Simulation summary

compound	symmetry	functional	direction-averaged hole mass mh (harmonic mean) [m_e]
InAlSe3	R3m	TASK	1.100